- RbGeVCl6 (P312), (11-20) surface, 9.8 Å film: LDA magnetic moment 0.22 μB per atom
- CrMoCN (P-3m1, #164), (11-20) facet, 5.5-Å-thick slab: PBEsol magnetic moment 0.17 μB per atom
- SrCoNiP2 (I-4m2, #119): PBEsol magnetic moment 0.06 μB per atom
- Pt5Ni (P-62m, #189): HSE06 magnetic moment 0.58 μB per atom
- KMnF6 (R-3m, #166): HSE06 magnetic moment 0.25 μB per atom
- PtNi3 (R-3m, #166), (11-20) facet, 6.5-Å-thick slab: BEEF-vdW magnetic moment 0.62 μB per atom
- GdRuSi (P4/nmm, #129), (100) facet, 6.3-Å-thick slab: r²SCAN magnetic moment 2.43 μB per atom
- L12 VPd3, (111) facet, 6.6-Å-thick slab: r²SCAN magnetic moment 0.50 μB per atom
- RhPt2Zn (R-3m, #166), (11-20) facet, 9.6-Å-thick slab: r²SCAN magnetic moment 0.36 μB per atom
- Ta5Fe (C2/m, #12): r²SCAN magnetic moment 0.07 μB per atom
- V3CrSe8 (R-3m, #166): r²SCAN+rVV10 magnetic moment 0.45 μB per atom
- MnTe4 (P4/mcc, #124): r²SCAN (remark: not the ground state; doubtful: it relaxed to a cell whose proportions differ from the given one's by over 8%) magnetic moment 0.86 μB per atom